Computed values

low-density amorphous InGaZnO4 (4.75 g/cm³), O atom (bonded to 2 In and 1 Zn at 1.95 to 2.09 Å), defect-free, melt-quenched sample 4 | LAK on r2SCAN geometries (remark: such values missed their lab check; a learned potential made the glass) | ¹⁷O quadrupolar coupling constant C_Q 5.05 MHz
reactant complex of the gas-phase oxidative addition Ir(MeCp) + NH3 → IrH(MeCp)(NH2), spin triplet | ωB97M-V//ωB97X-D3(BJ) (remark: not checked against measurements; strong spin-orbit coupling is left out) | enthalpy relative to the separated reactants at 298 K -155.9 kJ mol⁻¹
wurtzite-structure AlN with 8.33% of its cation sites occupied by Er, zero stress, one Al44Er4N48 special quasirandom structure (SQS) | LDA (remark: not checked against measurements) | a-axis lattice constant 3.146 angstrom | unit-cell edge c 4.983 angstrom
the gas-phase dissociation AlH(iBu) → AlH + iBu | ωB97M-V//ωB97X-D3(BJ) (remark: not checked against measurements) | D_0 1.66 eV
glassy Ta2O5, reaction Ta-O + H2O → Ta-OH + H-O of one molecule with one Ta-O bond, attack at the Ta of one TaO5 unit, 1.81 Å bond taken as typical, leaving O shared by 2 Ta with a bridging angle of 141° | rev-vdW-DF2 on r2SCAN+rVV10 geometries (remark: the same calculation in r2SCAN+rVV10 missed its lab check on reaction energies; a learned potential made the glass; the search is unsure in glasses with a metal; the attacked bond doesn't fully break) | ΔE_rxn (vs. free molecule + empty glass, negative = favourable) 0.14 eV
Al(C2H5)3 adsorbed on Al-terminated θ-CuAl2(001) precovered with 2.2 dmap per nm², 1.83 nm² cell, dmap: 1-dimethylamino-2-propoxide | r2SCAN+rVV10//rev-vdW-DF2 (remark: the same calculation in rev-vdW-DF2 missed its lab check on clean surfaces; the surface itself rearranges; it may split as it lands) | energy of adsorption (negative = exothermic) -1.25 eV
clean Si(100) p(2×2) with asymmetric dimers, etch step CH3Cl(g) → CH3 (on 1 Si) + Cl (on 1 Si) (CH3Cl breaking its C-Cl bond), surface area of 1.18 nm² per cell | transition-state theory on HSE06-D3(BJ)//r2SCAN+rVV10 (remark: not checked against measurements) | log10 r (r in s⁻¹ per free site) from the gas phase at 1 Torr, 600 °C 4.6 | log10(k/s⁻¹) from the adsorbed state at 25 °C 8.9 | log10(k/s⁻¹) from the adsorbed state at 250 °C 10.5 | log10(k/s⁻¹) from the adsorbed state at 600 °C 11.4
clean molybdenum (110) surface, reaction Mo(NtBu)2(NMe2)2 → Mo(NtBu)(NMe2)2* + NtBu* (Mo(NtBu)2(NMe2)2 = bis(tert-butylimido)bis(dimethylamido)molybdenum) at a full inhibitor layer of butanal (bound by butanal → C4H7O* + ½ H2; 5.9 per nm²), less one molecule per cell,, A = 1.54 nm² per cell | optB88-vdW//r2SCAN+rVV10 (remark: not checked against measurements; a structure isn't fully relaxed; a surface atom is drawn up, over an unknown barrier; from a constrained structure, not a true saddle; its electronic state is in doubt) | transition-state energy relative to the separated reactants 5.56 eV | activation energy from the adsorbed state 6.57 eV | change in transition-state energy on inhibition, inhibited minus uninhibited, most favourable site on each surface 9.78 eV
4-layer stack of InSe in AbbA BccB CbbC AccA stacking, sites labeled bottom to top, uppercase for anions and lowercase for cations | r2SCAN+rVV10 | interlayer distance between the facing atomic planes of layers 1 and 2 from the bottom 3.121 angstrom | interlayer distance between the facing atomic planes of layers 2 and 3 from the bottom 3.163 angstrom | interlayer distance between the facing atomic planes of layers 3 and 4 from the bottom 3.121 angstrom
gaseous GaH2(NEt2), name: (diethylamido)dihydridogallium | ωB97M-V//ωB97X-D3(BJ) | ΔE_relax (cation, neutral geometry → cation geometry) -0.42 eV
the gas-phase reaction WOF4(PMe3) → WOF4 + PMe3 | a collision-limit estimate on ωB97M(2)//PBE0-D3(BJ) (remark: not checked against measurements) | log10 k∞ (s⁻¹), upper bound, 200 °C 6.6 | log10 k∞ (s⁻¹), upper bound, 300 °C 8.5 | log10 k∞ (s⁻¹), upper bound, 400 °C 9.8
perovskite SrTiO3, (111) film at +0.5% biaxial strain, space group Cc | LDA (remark: not checked against measurements) | strain energy E_strain relative to the zero-stress cell 3.2 meV per formula unit | average in-plane stress σ_avg (> 0 for tension) 1.4 GPa
P in fcc Rh (at the Σ7 (321)[-111] STGB), GB solute coverage = 1.23 atoms nm⁻² | r2SCAN (remark: this method missed its lab check) | minimum segregation energy over all sites, relative to the most stable bulk Rh site (negative if bound) -1.68 eV
clean ruthenium (0001) surface, tricarbonyl(trimethylenemethane)ruthenium adsorbed on a full inhibitor layer of butanal (bound by butanal → C4H7O* + ½ H2; 3.8 per nm²), A = 1.57 nm² per cell | r2SCAN+rVV10 | closest approach of the molecule's C to any inhibitor H atom 2.59 angstrom | h(Ru) of the precursor above the uppermost heavy atom of the unperturbed layer 2.3 angstrom | net Bader charge of the adsorbed molecule 0.00 e
CaRhIn4 intermetallic (Pmma), crystal structure from r²SCAN, cell edges b, c, a in order of increasing length | PBEsol | Sharvin conductance per unit area through the (001) plane 0.221 ×10¹⁵ S/m² | Sharvin conductance per unit area through the (100) plane 0.217 ×10¹⁵ S/m² | Sharvin conductance per unit area through the (010) plane 0.320 ×10¹⁵ S/m² | Sharvin conductance per unit area through the (110) plane 0.302 ×10¹⁵ S/m² | Sharvin conductance per unit area through the (101) plane 0.231 ×10¹⁵ S/m² | Sharvin conductance per unit area through the (011) plane 0.310 ×10¹⁵ S/m²
β-Si3N4 (P6_3/m), N interstitial, charge 0, spin 1/2, about Cs symmetry, nucleus: Si with 4 N at 1.68 to 1.71 Å, 1.68 Å from the atom with the most spin | HSE06 | ∫(ρ↑ − ρ↓) dV over the atom's Voronoi cell 0.025 electrons | net s-electron spin within the atom's projector augmented-wave sphere -0.002 electrons | spin-up minus spin-down p occupation in the atom's PAW sphere -0.001 electrons | d-projected spin magnetization within the atom's PAW sphere 0.015 electrons
amorphous In-Ga oxide (In:Ga = 1:2), Ga atom (bonded to 5 O; 2.69 Å from the defect) at interstitial H (charge -1; as H on metal; nearest metals In at 1.9 Å, In at 1.9 Å, Ga at 2.7 Å, Ga at 2.8 Å and Ga at 3.3 Å) | LAK on r2SCAN geometries (remark: such values missed their lab check; a learned potential made the glass; usually not the lowest form at this charge; the sign means little, as η is near 1) | ⁷¹Ga quadrupolar coupling constant C_Q -16.5 MHz
adsorbed AlH(CH3) on NiAl(110) (mixed Al/Ni termination, Al precoverage 12.8 nm⁻²), in-plane cell area 0.94 nm² | r2SCAN+rVV10//rev-vdW-DF2 (remark: the same calculation in rev-vdW-DF2 missed its lab check on clean surfaces; an adsorbed state may be short-lived) | formation energy from bulk Al and gaseous CH4 0.26 eV | adsorption energy difference from the bare surface (positive if weaker) 0.93 eV
Ge–Si bond oxidation in GeH2(SiH3)-SiH3 (SiGe model cluster) by aqueous HO2⁻, microsolvated by 3 additional H2O, c(etchant) = 1 mol/L, oxidation in multiple steps | PBE0-D3(BJ)/SMD//B3LYP-D4 (remark: this method missed its lab check) | free energy of the pre-reaction complex with respect to the isolated reactants at 25 °C 16.5 kJ mol⁻¹ | activation free energy from the separated reactants to the first transition state (Si–O bond formation) at 25 °C 36.1 kJ mol⁻¹ | Gibbs free energy of the intermediate (bond intact) relative to the separated reactants at 25 °C 13.5 kJ mol⁻¹ | Gibbs energy of the second transition state relative to the separated reactants (Ge-O forms, Ge-Si breaks and O-O breaks, 25 °C) 37.2 kJ/mol | Gibbs free energy change from the separated reactants to the product complex at 25 °C -399.8 kJ mol⁻¹
Nb (Im-3m), substitutional Ca impurity | r2SCAN | defect relaxation volume (216-site supercell) 10.1 Å^3 | separation between the defect atom and its nearest Nb neighbour 3.01 angstrom | net atomic charge of the Ca defect atom from Bader analysis 1.10 e
the reaction SiCl2F2* → SiClF2* + Cl* on Ni/Si-terminated NiSi(111) | r2SCAN+rVV10//rev-vdW-DF2 (remark: the same calculation in rev-vdW-DF2 missed its lab check) | activation barrier relative to the adsorbed reactant 0.66 eV | transition-state energy relative to the gas-phase reactant 0.29 eV
the gas-phase dissociative ionization e⁻ + MoOCl(OH) → MoO(OH) + Cl⁺ + 2 e⁻ | B2GP-PLYP-D3(BJ)//ωB97X-D3(BJ) (remark: not checked against measurements) | thermochemical threshold Eth(0 K) 17.24 eV
O vacancy plus added H and F near the interface between amorphous Al2O3 and the amorphous InGaZnO4 beneath it, depth in a-Al2O3 = 0.6 Å, relative to interface 1 | r2SCAN (remark: one site in one model; a lower structure may be missing; not checked against measurements) | passivation reaction energy (exothermic negative), chemical potentials from H2 and F2 molecules, Fermi level at midgap of amorphous InGaZnO4 -5.02 eV | passivation reaction energy (negative if exothermic) from HF (Fermi level at mid-gap of amorphous InGaZnO4) -2.20 eV
free-standing (-111) slab of monoclinic (P21/c) ZrO2 with 6 cation layers, Sr-doped in the top cation layer, 1 Sr on Zr sites and 1 oxygen vacancy per 44 Å², unpassivated | LDA on r2SCAN+rVV10 geometries (remark: the same calculation in r2SCAN+rVV10 missed its lab check) | segregation energy from the film's middle (negative if favorable) -2.428 eV per Sr
the gas-phase dissociation Mo(N2)⁺ → Mo + N2⁺ | ωB97M-V//ωB97X-D3(BJ) (remark: not checked against measurements; unsure, as CCSD(T) disagrees) | E_diss at 0 K 9.66 eV
Ti3Pd5 intermetallic (P4/mmm), r²SCAN geometry | r2SCAN (remark: the lattice has imaginary phonons at 295 K in one or more functionals) | ρ₀λ product along a (constant mean free path approximation) 11.2 ×10⁻¹⁶ Ω m² | ρλ along the c axis at constant λ 29.6 ×10⁻¹⁶ Ω m² | constant-mean-free-path ρλ (harmonic mean over the three principal axes) 14.1 ×10⁻¹⁶ Ω m²
wurtzite ZnO(0001) slab prefluorinated with 5.6 bridge-site F/nm² and then modified by substituting 2 F for each of 2.8 O/nm², surface area of 1.08 nm² per cell | r2SCAN+rVV10 (remark: a rebuilt layer, which a real surface needn't reach; the polar slab has an unscreened field) | number of broken back bonds per cell 2
Cs2Cu5Se4 (cesium copper selenide) (Cmcm), at the r2SCAN equilibrium geometry, lattice constants ordered a < c < b | HSE06 | ρ₀λ product along a (constant mean free path approximation) 20.7 ×10⁻¹⁶ Ω m² | product of bulk resistivity and electron mean free path for current along b, with constant mean free path 1450 ×10⁻¹⁶ Ω m² | ρλ along the c axis at constant λ 424 ×10⁻¹⁶ Ω m² | constant-mean-free-path ρλ (harmonic mean over the three principal axes) 58.4 ×10⁻¹⁶ Ω m²
gas-phase negative ion formation via e⁻ + AlH2(OSiH3) → AlH(OSiH3) + H⁻ | r2SCAN-D4//ωB97X-D3(BJ) (remark: not checked against measurements) | thermochemical threshold Eth(0 K) 2.72 eV
free pair of neutral silicon and rhodium atoms, most stable electronic state found, E = 0 for the dissociated atoms | scalar-relativistic LDA (remark: not checked against measurements) | interaction energy ΔE_int at 0.2 Å 11283.9 eV | interaction energy ΔE_int at 0.25 Å 6910.4 eV | interaction energy ΔE_int at 0.3 Å 4539.2 eV | interaction energy ΔE_int at 0.35 Å 3158.1 eV | interaction energy ΔE_int at 0.4 Å 2246.4 eV | interaction energy ΔE_int at 0.45 Å 1604.9 eV
(2×1)-reconstructed Ge(100) surface with each dimer atom capped by a single H, etch step (*Ge)GeF3 + HF(g) → *GeH + GeF4(g) (HF breaking the last Ge-Ge back bond; once the site has reacted with 2 HF), simulation cell of 1.28 nm² | HSE06-D3(BJ)//r2SCAN+rVV10 (remark: r2SCAN+rVV10 missed its lab check on barriers; a lower path may exist; may include the relief of strain in an etched pit) | backward barrier from the surface-bound products 1.28 eV
the reaction HCOOH* → HCO* + OH* on Ir(111) precovered with 11.6 F per nm², 1.03 nm² cell | harmonic transition-state theory on rev-vdW-DF2 (remark: this method missed its lab check on clean surfaces' barriers; any barrier to entering the layer is left out) | log10 of the reactive uptake coefficient at 300 °C, excluding site blocking by the layer 0.0